formula  symmetry  system  theory  remark  result
SiN2  Pa-3  S on N's site, in equilibrium with the phases into which the crystal would decompose  r2SCAN with HSE06 band edges  -  defect formation energy of the +1 charge state for EF at the valence band edge 1.92 eV; defect formation energy of the 0 charge state for EF at the valence band edge 6.30 eV; defect formation energy of the -1 charge state for EF at the valence band edge 10.72 eV
KCdSb  P4/nmm  antimony self-interstitial, in the growth that favours it most  r2SCAN+rVV10 with HSE06 band edges  -  defect formation energy of the +2 charge state for EF at the valence band edge 2.33 eV; defect formation energy of the +1 charge state for EF at the valence band edge 1.99 eV; defect formation energy of the 0 charge state for EF at the valence band edge 2.34 eV; defect formation energy of the -1 charge state for EF at the valence band edge 2.82 eV
tungsten sulfoselenide  P-3m1  sulfur antisite on the selenium site, in the growth that favours it most  r2SCAN+rVV10 with HSE06 band edges  -  defect formation energy of the 0 charge state for EF at the valence band edge -0.06 eV
Fr2ZrW3O12  C2  interstitial hydrogen, in the growth that favours it most  r2SCAN with HSE06 band edges  further charges may be stable  defect formation energy of the +1 charge state for EF at the valence band edge -2.28 eV; defect formation energy of the 0 charge state for EF at the valence band edge 1.19 eV
marcasite-type iron diphosphide  -  phosphorus vacancy, in the growth that favours it most  r2SCAN with HSE06 band edges  -  defect formation energy of the +3 charge state for EF at the valence band edge 1.26 eV; defect formation energy of the +2 charge state for EF at the valence band edge 1.56 eV; defect formation energy of the +1 charge state for EF at the valence band edge 2.21 eV; defect formation energy of the 0 charge state for EF at the valence band edge 3.09 eV; defect formation energy of the -1 charge state for EF at the valence band edge 4.11 eV
Zn3Te2Se  Cc  Se on Zn's site, site 4a at 0.03 0.42 0.02, in the growth that favours it most  r2SCAN+rVV10 with HSE06 band edges  further charges may be stable  defect formation energy of the +2 charge state for EF at the valence band edge 1.98 eV; defect formation energy of the +1 charge state for EF at the valence band edge 2.00 eV; defect formation energy of the 0 charge state for EF at the valence band edge 2.40 eV; defect formation energy of the -1 charge state for EF at the valence band edge 3.75 eV; defect formation energy of the -2 charge state for EF at the valence band edge 5.06 eV
ordered InAs0.75P0.25  Pmm2  arsenic self-interstitial, in the growth that favours it most  r2SCAN+rVV10 with HSE06 band edges  further charges may be stable  defect formation energy of the +3 charge state for EF at the valence band edge 2.34 eV; defect formation energy of the +2 charge state for EF at the valence band edge 2.46 eV; defect formation energy of the +1 charge state for EF at the valence band edge 2.43 eV; defect formation energy of the -1 charge state for EF at the valence band edge 3.98 eV
ordered Sc0.125Ga0.875N  Cm  scandium vacancy, in the growth that favours it most  r2SCAN with HSE06 band edges  -  defect formation energy of the +3 charge state for EF at the valence band edge 2.89 eV; defect formation energy of the +2 charge state for EF at the valence band edge 4.05 eV; defect formation energy of the 0 charge state for EF at the valence band edge 5.94 eV; defect formation energy of the -1 charge state for EF at the valence band edge 7.79 eV; defect formation energy of the -2 charge state for EF at the valence band edge 10.01 eV; defect formation energy of the -3 charge state for EF at the valence band edge 12.66 eV
ordered Hg0.5Zn0.5S  P-4m2  mercury-site erbium, in the growth that favours it most  r2SCAN with HSE06 band edges  -  defect formation energy of the +1 charge state for EF at the valence band edge -0.04 eV; defect formation energy of the 0 charge state for EF at the valence band edge 1.49 eV
2H-MoSe2  P63/mmc  Mo on Se's site, in the growth that favours it most  r2SCAN+rVV10 with HSE06 band edges  The perfect crystal gains by a distortion that a defect or a carrier set off in another calculation, so it is probably unstable at 0 K, and these numbers are for the undistorted form  defect formation energy of the +2 charge state for EF at the valence band edge 3.30 eV; defect formation energy of the +1 charge state for EF at the valence band edge 3.15 eV; defect formation energy of the 0 charge state for EF at the valence band edge 3.69 eV; defect formation energy of the -1 charge state for EF at the valence band edge 4.61 eV; defect formation energy of the -2 charge state for EF at the valence band edge 7.08 eV
B-tantalum pentoxide  -  interstitial copper, in the growth that favours it most  r2SCAN with HSE06 band edges  further charges may be stable  defect formation energy of the +3 charge state for EF at the valence band edge -5.67 eV; defect formation energy of the +2 charge state for EF at the valence band edge -4.33 eV; defect formation energy of the +1 charge state for EF at the valence band edge -1.94 eV; defect formation energy of the 0 charge state for EF at the valence band edge 2.73 eV
epsilon-Ag2V4O11  C2/m  Sr on Ag's site, in equilibrium with the phases into which the crystal would decompose  r2SCAN with HSE06 band edges  -  defect formation energy of the +1 charge state for EF at the valence band edge -0.88 eV; defect formation energy of the 0 charge state for EF at the valence band edge 0.99 eV